Q: What does r2SCAN-D4//ωB97X-D3(BJ) give for the product complex of the gas-phase ligand exchange Ir(acac)(cod) + AlI3 → Ir(cod)I + Al(acac)I2 (singlet; acac: acetylacetonate, cod: 1,5-cyclooctadiene) (remark: not checked against measurements)?
A: The H − H(separated reactants) at 298 K is -230.4 kJ/mol.